First-principles data

[r²SCAN] K₃MoH₈ [I-42m]: Mo–H nearest-neighbor distance = 1.75 angstrom, K–H nearest-neighbor distance = 2.63 angstrom
[r2SCAN+U+rVV10] KScVCl6 [P-31c]: Sc–Cl nearest-neighbor distance = 2.49 angstrom, V–Cl nearest-neighbor distance = 2.49 angstrom, K–Cl nearest-neighbor distance = 3.07 angstrom
[r²SCAN] Cu5O4(PO4)2 [P-1]: P–O nearest-neighbor distance = 1.52 angstrom, Cu–O nearest-neighbor distance = 1.82 angstrom
[r²SCAN] Ti₆CuP₂ [P-62m]: Ti–Cu nearest-neighbor distance = 2.44 angstrom, Ti–P nearest-neighbor distance = 2.55 angstrom
[r²SCAN] Ba₂Zn₃In₄Ga [P-4m2]: Zn–In nearest-neighbor distance = 2.73 angstrom, In–Ga nearest-neighbor distance = 2.78 angstrom, Ba–In nearest-neighbor distance = 3.59 angstrom
[r2SCAN+U] NaBaCoF6 [P21/c]: Co–F nearest-neighbor distance = 1.84 angstrom, Na–F nearest-neighbor distance = 2.24 angstrom, Ba–F nearest-neighbor distance = 2.58 angstrom
[r²SCAN] BaCeO₃ [Pnma]: Ce–O nearest-neighbor distance = 2.25 angstrom, Ba–O nearest-neighbor distance = 2.69 angstrom
[r²SCAN] Mg₄Zn₃ [P6/mmm]: NN Zn–Zn separation = 2.57 angstrom, NN Mg–Mg separation = 2.80 angstrom
[r²SCAN] SrAu₃Ge₂ [C2/m]: Au–Ge nearest-neighbor distance = 2.51 angstrom, NN Ge–Ge separation = 2.54 angstrom, Sr–Au nearest-neighbor distance = 3.25 angstrom
[r²SCAN] NbAgGa₂ [P4/mmm]: Ag–Ga nearest-neighbor distance = 2.80 angstrom, Nb–Ga nearest-neighbor distance = 2.80 angstrom
[r²SCAN] Ca4H6O [P42/nmc]: Ca–O nearest-neighbor distance = 2.22 angstrom, Ca–H nearest-neighbor distance = 2.30 angstrom
[r²SCAN] Ca₂Zn₂In [C2/m]: NN Zn–Zn separation = 2.55 angstrom, Zn–In nearest-neighbor distance = 2.72 angstrom, Ca–Zn nearest-neighbor distance = 3.17 angstrom
[r²SCAN] Cd(HF₂)₂ [Fddd]: H–F nearest-neighbor distance = 1.14 angstrom, Cd–F nearest-neighbor distance = 2.31 angstrom
[r²SCAN] YIrZn11 [C2/m]: Ir–Zn nearest-neighbor distance = 2.54 angstrom, NN Zn–Zn separation = 2.54 angstrom, Y–Zn nearest-neighbor distance = 3.11 angstrom
[r2SCAN+rVV10] C₁₂H₁₂AgCuN₃O₇ [P-1]: C–H nearest-neighbor distance = 1.09 angstrom, C–N nearest-neighbor distance = 1.16 angstrom, O–N nearest-neighbor distance = 1.23 angstrom, C–O nearest-neighbor distance = 1.26 angstrom, NN C–C separation = 1.40 angstrom, Cu–O nearest-neighbor distance = 1.92 angstrom
[r²SCAN] Ni₂RuPdAl₄ [R-3m]: Ni–Al nearest-neighbor distance = 2.50 angstrom, Ru–Al nearest-neighbor distance = 2.53 angstrom, Pd–Al nearest-neighbor distance = 2.56 angstrom
[r²SCAN] Ag₂Al₁₃ [P-1]: Ag–Al nearest-neighbor distance = 2.79 angstrom, NN Al–Al separation = 2.79 angstrom
[r²SCAN] Th₂RhB₁₀ [Pbam]: NN B–B separation = 1.66 angstrom, Rh–B nearest-neighbor distance = 2.22 angstrom, Th–B nearest-neighbor distance = 2.91 angstrom
[r²SCAN] FeGe₃ [P-1]: Fe–Ge nearest-neighbor distance = 2.39 angstrom
[r2SCAN+rVV10] KTl₃U₂S₆ [C2/m]: U–S nearest-neighbor distance = 2.53 angstrom, Tl–S nearest-neighbor distance = 3.05 angstrom, K–S nearest-neighbor distance = 3.06 angstrom
[r²SCAN] Ac₃Cu₂RhO₉ [C2/m]: Cu–O nearest-neighbor distance = 1.95 angstrom, Rh–O nearest-neighbor distance = 1.96 angstrom, Ac–O nearest-neighbor distance = 2.66 angstrom
[r2SCAN+rVV10] C₆Br₂F₄ [P2₁/c]: C–F nearest-neighbor distance = 1.33 angstrom, NN C–C separation = 1.39 angstrom, C–Br nearest-neighbor distance = 1.87 angstrom
[r²SCAN] BaAg₂BiF₈ [Pmn2₁]: Ag–F nearest-neighbor distance = 2.21 angstrom, Bi–F nearest-neighbor distance = 2.36 angstrom, Ba–F nearest-neighbor distance = 2.61 angstrom
[r²SCAN] SrAg₂ [Imma]: NN Ag–Ag separation = 2.80 angstrom, Sr–Ag nearest-neighbor distance = 3.32 angstrom